Simulation summary

compound  case  method  remark  result
the gas-phase reaction CoCl2(NH2Me) → CoCl2 + MeNH2  -  PBE0-D3(BJ)  -  Co-N distance to the leaving ligand in the reactant 2.063 Å; total Wiberg-Mayer bond order to the leaving ligand 0.31; relaxed force constant of the bond that breaks 121 N/m; Bader charge on the leaving ligand in the reactant 0.15 e; electronic dissociation energy to unrelaxed fragments 147 kJ/mol
gas-phase reaction CoCl2(NHMe2) → CoCl2 + HNMe2  -  PBE0-D3(BJ)  -  Co-N distance to the leaving ligand in the reactant 2.064 Å; total Wiberg-Mayer bond order to the leaving ligand 0.30; relaxed force constant of the bond that breaks 122 N/m; Bader charge on the leaving ligand in the reactant 0.15 e; electronic dissociation energy to unrelaxed fragments 154 kJ/mol
gas-phase reaction Co(guan)2 → Co(guan) + guan  guan: N,N'-diisopropyl-2-dimethylamidoguanidinato  PBE0-D3(BJ)  a ground state's spin is unsure  Co-N distance to the leaving ligand in the reactant 2.016 Å; total Wiberg-Mayer bond order to the leaving ligand 0.69; Bader charge on the leaving ligand in the reactant -0.60 e; electronic dissociation energy to unrelaxed fragments 492 kJ/mol
gas-phase reaction CoCl2(py) → CoCl2 + pyridine  py: pyridine  PBE0-D3(BJ)  -  Co-N distance to the leaving ligand in the reactant 2.043 Å; total Wiberg-Mayer bond order to the leaving ligand 0.30; relaxed force constant of the bond that breaks 127 N/m; Bader charge on the leaving ligand in the reactant 0.13 e; electronic dissociation energy to unrelaxed fragments 158 kJ/mol